DFT results

Q: What does r2SCAN give for InSSc₂ (space group R3m, rhombohedral)?
A: The interband imaginary permittivity ε″ at 0.5 eV is 60, the interband imaginary permittivity ε″ at 0.75 eV is 31, the interband imaginary permittivity ε″ at 1 eV is 17, the interband imaginary permittivity ε″ at 1.25 eV is 19, the interband imaginary permittivity ε″ at 1.5 eV is 17 and the interband imaginary permittivity ε″ at 2 eV is 18.

Task: estimate the r2SCAN result for Ag4Al (space group P213).
Answer: interband imaginary permittivity ε″ at 3 eV 7.5 and interband imaginary permittivity ε″ at 5 eV 3.6

Task: estimate the r2SCAN result for BiLa₇ (space group Fm-3m, cubic).
Answer: interband imaginary permittivity ε″ at 0.5 eV 171, interband imaginary permittivity ε″ at 0.75 eV 102, interband imaginary permittivity ε″ at 1 eV 60, interband imaginary permittivity ε″ at 1.25 eV 33, interband imaginary permittivity ε″ at 1.5 eV 25 and interband imaginary permittivity ε″ at 2 eV 18

Q: What does r2SCAN give for Ag₃BaIn₂ (space group Cmcm, orthorhombic)?
A: The interband imaginary permittivity ε″ at 0.5 eV is 75, the interband imaginary permittivity ε″ at 0.75 eV is 51, the interband imaginary permittivity ε″ at 1 eV is 39, the interband imaginary permittivity ε″ at 1.25 eV is 33, the interband imaginary permittivity ε″ at 1.5 eV is 21 and the interband imaginary permittivity ε″ at 2 eV is 14.

Task: estimate the r2SCAN result for AlCa₂Sn₂ (space group C2/m, monoclinic).
Answer: interband imaginary permittivity ε″ at 3 eV 17 and interband imaginary permittivity ε″ at 5 eV 5.9

Task: estimate the r2SCAN+U result for EuCrAmSnO6 (space group F-43m).
Answer: interband imaginary permittivity ε″ at 3 eV 0.51 and interband imaginary permittivity ε″ at 5 eV 2.6

Q: What does r2SCAN give for ScZr2Au (space group P4mm)?
A: The interband imaginary permittivity ε″ at 3 eV is 13 and the interband imaginary permittivity ε″ at 5 eV is 7.1.

Q: What does r2SCAN give for SrPt4In (space group F-43m)?
A: The interband imaginary permittivity ε″ at 3 eV is 12 and the interband imaginary permittivity ε″ at 5 eV is 6.6.